Calculated properties

formula & case & method & remark & result \\
\hline
hydroxylated α-cristobalite SiO$_{2}$(101) (single silanols, 4.9 OH/nm²) & surface O atom (bonded to H and Si, and to Hf of the adsorbate; donating an H bond to O; level with the adsorbate-free surface's top heavy atom) beside intact adsorbed HfI4, coverage 0.61 × 10¹⁴ cm⁻² & r2SCAN ΔSCF on r2SCAN+rVV10 geometries & its lab check passed, but had no case like this & binding energy E$_{b}$ of the oxygen 1s level with respect to the vacuum level of the surface without adsorbates (calibrated to one measured line) 539.12 eV; O 1s binding energy shift relative to the substrate peak 1.15 eV; O 1s initial-state shift vs. the substrate line 1.40 eV; O 1s final-state shift vs. the substrate line -0.25 eV \\
bare monoclinic-phase HfO$_{2}$ ($\bar{1}$11) substrate & surface O atom (bonded to O and 2 Hf; 1.5 Å below the adsorbate-free surface's top heavy atom; one of 2 alike) beside reacted XeF2 (split into Xe (on Hf) and 2 × F (on Hf)), coverage 0.76 × 10¹⁴ cm⁻² & PBEsol ΔSCF on r2SCAN+rVV10 geometries & its lab check passed, but had no case like this; other products may be lower; less sure, as electrons probably drifted into a level that the hole pulls down & binding energy E$_{b}$ of the oxygen 1s level with respect to the vacuum level of the surface without adsorbates (calibrated to one measured line) 537.34 eV; O 1s binding energy shift relative to the substrate peak 1.69 eV \\
hydroxylated α-Al2O3(0001), with 15.3 bridging OH per nm² & surface O atom (bonded to H and 2 Al, and to Al of the adsorbate; donating 2 H bonds to O; 0.2 Å above the adsorbate-free surface's top heavy atom) beside intact adsorbed AlEt3, coverage 0.73 per nm² & HSE06 ΔSCF on r2SCAN+rVV10 geometries & its lab check passed, but had no case like this & binding energy E$_{b}$ of the oxygen 1s level with respect to the vacuum level of the surface without adsorbates (calibrated to one measured line) 536.28 eV; O 1s binding energy shift relative to the substrate peak 2.13 eV \\
fluorinated wurtzite ZnO(0001), with 5.6 bridging F per nm² & surface O atom (bonded to 4 Zn; 1.7 Å below the surface's top heavy atom; one of 6 alike) & r2SCAN ΔSCF on r2SCAN+rVV10 geometries & its lab check passed, but had no case like this; the slab has an unscreened polarization field & O 1s XPS binding energy on the vacuum scale with single-line experimental calibration 535.98 eV; O 1s final-state shift vs. the substrate line -0.01 eV \\
bare RuAl (110) substrate & O atom (bonded to S, and to Ru of the surface) of intact adsorbed SOCl2, coverage 1.00 × 10¹⁴ cm⁻² & PBEsol ΔSCF on r2SCAN+rVV10 geometries & its lab check passed, but had no case like this; partly dissociated, with a bond stretched by over 18%; at best metastable, as a reacted form is lower & O 1s BE (vs. E$_{F}$, one-point calibration to experiment) 531.04 eV \\
hydroxylated m-ZrO$_{2}$($\bar{1}$11) slab with 4.5 bridge-bonded OH per nm² of surface & O atom (in C3H5O2; bonded to C; accepting 2 H bonds from O) of reacted EtCOOH (split into C3H5O2 (on Zr) and H (on O)), coverage 0.75 × 10¹⁴ cm⁻² & r2SCAN ΔSCF on r2SCAN+rVV10 geometries & its lab check passed, but had no case like this; other products may be lower & binding energy E$_{b}$ of the oxygen 1s level with respect to the vacuum level of the surface without adsorbates (calibrated to one measured line) 536.31 eV; O 1s binding energy shift relative to the substrate peak 1.65 eV; O 1s initial-state shift vs. the substrate line 0.41 eV; O 1s final-state shift vs. the substrate line 1.24 eV \\
TiN(111)–orthorhombic Hf$_{0.5}$Zr$_{0.5}$O$_{2}$–TiN(111) sandwich structure with its oxygen content raised by 5.6 atoms/nm² & O atom (bonded to 3 Ti at 2.17 to 2.27 Å and 2 Zr at 2.18 to 2.43 Å; 3.3 Å from the defect's centre; 1.4 Å outside the electrode's outer plane that the polarization points away from) at Cl on O's site (1.6 Å into the orthorhombic Hf0.5Zr0.5O2 from the electrode's outer plane that the polarization points away from) in a stack & PBEsol ΔSCF on r2SCAN geometries & atoms' shifts narrowly missed their lab check; one small model of the interface; the oxide has a head-to-head domain wall; the oxide's binding energies are probably too high & O 1s BE (vs. E$_{F}$, calibrated to one measured line) 531.65 eV \\
Ir(111) with a quarter monolayer of O adsorbed at fcc hollows in a (2×2) pattern & surface O atom (bonded to S of the adsorbate; 1.5 Å above the adsorbate-free surface's top heavy atom) beside reacted SF4 (split into F2OS (with O from the slab, on Ir) and 2 × F (on Ir)), coverage 0.98 × 10¹⁴ cm⁻² & RPBE ΔSCF on r2SCAN+rVV10 geometries & its lab check passed, but had no case like this; other products may be lower & O 1s BE (vs. E$_{F}$, one-point calibration to experiment) 531.15 eV \\
TiN(001)/amorphous Al$_{2}$O$_{3}$/TiN(001) with an excess of 5.2 O atoms nm⁻² & O atom (bonded to 1 Ti at 1.70 Å and 1 Al at 1.84 Å with an angle of 172°; 1.9 Å into the amorphous Al2O3 from the electrode's outer plane) in a stack & r2SCAN ΔSCF & atoms' shifts narrowly missed their lab check; one small model of the interface; the stack has a lower, rebuilt form; the oxide's binding energies are probably too high & O 1s BE (vs. E$_{F}$, calibrated to one measured line) 529.34 eV \\
bare a-InGaZnO$_{4}$ & surface O atom (bonded to Zn and Ga, and to Si of the adsorbate; 0.5 Å below the adsorbate-free surface's top heavy atom) beside intact adsorbed SiH(NMe2)3, coverage 0.86 × 10¹⁴ cm⁻² & PBEsol ΔSCF on r2SCAN+rVV10 geometries & its lab check passed, but had no case like this; one small patch, and a learned potential made the glass; at best metastable, as a reacted form is lower; a bond of the surface opens & binding energy E$_{b}$ of the oxygen 1s level with respect to the vacuum level of the surface without adsorbates (calibrated to one measured line) 535.98 eV; O 1s binding energy shift relative to the substrate peak -0.11 eV \\
hydroxylated anatase TiO2(001), with 4.7 terminal OH per nm² & surface O atom (bonded to H and Ti, and to Ti of the adsorbate; donating an H bond to O; 0.1 Å below the adsorbate-free surface's top heavy atom) beside the adsorbed product of the step O-H* + Ti(OiPr)4 → O-Ti(OiPr)3* + iPrOH, coverage 0.78 per nm² & HSE06 ΔSCF on r2SCAN+rVV10 geometries & its lab check passed, but had no case like this; the real surface's full reconstruction is left out; the product may have lower forms & binding energy E$_{b}$ of the oxygen 1s level with respect to the vacuum level of the surface without adsorbates (calibrated to one measured line) 536.88 eV; O 1s binding energy shift relative to the substrate peak 1.13 eV \\
OH-terminated β-Ga$_{2}$O$_{3}$(010) with 5.8 terminal and 5.8 bridging hydroxyls per nm² & surface O atom (bonded to Ga, and to Si of the adsorbate; accepting 2 H bonds from O; 0.5 Å below the adsorbate-free surface's top heavy atom) beside the adsorbed product of the step O-H* + SiMe3(NMe2) → O-SiMe3* + HNMe2, coverage 0.73 × 10¹⁴ cm⁻² & r2SCAN ΔSCF on r2SCAN+rVV10 geometries & its lab check passed, but had no case like this; the product may have lower forms & binding energy E$_{b}$ of the oxygen 1s level with respect to the vacuum level of the surface without adsorbates (calibrated to one measured line) 535.71 eV; O 1s binding energy shift relative to the substrate peak -0.03 eV; O 1s initial-state shift vs. the substrate line -0.42 eV; O 1s final-state shift vs. the substrate line 0.39 eV \\